Simulation summary

CCSD(T)//ωB97X-D3(BJ) predicts that the MoO2F + Cl⁺ + 2e⁻ channel in the electron ionization of gas-phase MoO2FCl (remark: not checked against measurements; some of this molecule's thresholds have a large triples correction) has a thermochemical reaction threshold ΔE(0 K) of 17.13 eV.